DFT results

With r2SCAN, we obtain for tetragonal Pt2CaBa2 (P4/mbm, No. 127) a density of states at the Fermi level of 0.23 per eV per atom.